Calculations on a thin (112̄0)-oriented layer of Al₂CTe (thickness ≈ 7 Å, indices referred to the ordered cell, S substituted for the outermost Te) with DFT-LDA yield an electron affinity of 4.13 eV.